r²SCAN gives Sr5Sn2Sb [I4/mcm] a main component V_zz of the EFG tensor at Sn of 21.4 ×10²¹ V/m², a (V_xx − V_yy)/V_zz at the Sn site of 0.27, a main component V_zz of the EFG tensor at Sb of 2.18 ×10²¹ V/m², a (V_xx − V_yy)/V_zz at the Sb site of 0.00, a magnitude of C_Q(Sb) of 28.7 MHz and a highest Sb NQR frequency of 8.60 MHz.